Simulation summary

At the DFT (r2SCAN) level, pyrochlore Ge2O7Y2 shows a static dielectric constant of 16.7.
According to r²SCAN+rVV10, AlGeTe (R-3m) has a static dielectric constant of 10.2.
At the r²SCANh level, Ti3GeO8 (Amm2) shows a static dielectric constant of 73.2.
Experiment gives GaTe (C2/m) a static permittivity of 10.6 (in the basal plane). According to r²SCAN+D4, hexagonal GaTe has a static dielectric constant of 9.9.
At the DFT (r2SCAN) level, CGa3N3Si (Pm, no. 6) shows a static dielectric constant of 10.1.
At the r²SCAN+U, with HSE06's ε∞ level, PbNi2V2O8 (I41cd) shows a static dielectric constant of 14.7.
According to HSEsol, Cs2Te (Pnma, no. 62) has a static dielectric constant of 8.6.
At the hybrid DFT (HSE06) level, Cu3Se3Y (R-3, no. 148) shows a static dielectric constant of 15.0.
At the DFT (r2SCAN) level, Ga2Te3 (Cc) shows a static dielectric constant of 13.0.
According to DFT (r2SCAN), SrCaGa4O8 (Imm2) has a static dielectric constant of 13.3.
At the r²SCAN+U, with HSE06's ε∞ level, O4SnV (Cmmm, no. 65) shows a static dielectric constant of 40.6.
At the hybrid DFT (HSE06) level, MoO5Zr (C2/c, no. 15) shows a static dielectric constant of 28.1.